r²SCAN run on Ti6BSb2 in P-62m, hexagonal finished: lattice parameter a = 7.001 Å, cell parameter along the c axis = 3.532 Å
r²SCAN run on Ba4Mg4AsP3O2 in Amm2 finished: enthalpy of formation = -1.62 eV per atom
DFT-LDA run on Y3RhGa3Sn2 in P-62m, hexagonal, (10-10) slab, slab thickness = 12.4 Å finished: WF = 3.27 eV
GGA-PBEsol run on RbK2NbO4 in I-42m, (100) surface, 8.9 Å film finished: average nearest-neighbor distance = 2.128 Å, distance between the top and bottom atomic planes of the slab = 7.882 Å, shortest nearest-neighbor distance = 1.839 Å
SevenNet-l3i5 (machine-learned potential) run on LaCuO3 in Pbcm, orthorhombic, (010) slab, slab thickness = 12.6 Å finished: surface energy γ = 0.89 J/m²
DFT-LDA run on AuIn2 in Fm-3m, cubic, antimony atom occupying an indium lattice site, substituted fraction x = 1/16 finished: N(E) within ~0.4 eV of E_F = 0.334 states/eV per atom
CAM-B3LYP run on TeSe3O in P1, triclinic finished: computed widest DOS gap near the Fermi level E_F = 4.667 eV, computed electronic gap between occupied and empty levels = 4.667 eV
r²SCAN run on Li2SrSnSe4 in I-42m, tetragonal, sodium atom occupying a lithium lattice site, substituted fraction x = 1/8 finished: lattice parameter a = 7.103 Å, cell parameter along the c axis = 8.254 Å, average of the 4 shortest interatomic distances from the doping site = 2.772 Å, lattice volume change on a per-atom basis = 1.246 %
HSE03 run on TiNi3Zn2 in P-3m1 finished: N(E) within ~0.4 eV of E_F = 0.550 states/eV per atom
r²SCAN run on InGa2As2Sb in Cm, monoclinic, (010) slab, slab thickness = 4.2 Å finished: surface energy γ = 0.47 J/m²
HSE run on Sc4Ru2ZnGa in R-3m, rhombohedral, (11-20) slab, slab thickness = 11.4 Å finished: N(E) within ~0.2 eV of E_F = 0.528 states/eV per atom
r²SCAN+D3(BJ)-ATM run on GeBiTe3 in P-31m, trigonal, sheet, layer count 1 finished: EA = 4.10 eV